Computed values

1. 2H-silver ferrite(101̄1) surface (space group P6₃/mmc, hexagonal), half a plane of Fe termination above O, from the bulk band edges: r2SCAN+U electron affinity χ 3.2 eV
2. Sr₆Ni₅O₁₅(101̄1) surface (space group R32, rhombohedral), O termination above SrNi, from the bulk band edges: r2SCAN+U electron affinity χ 3.3 eV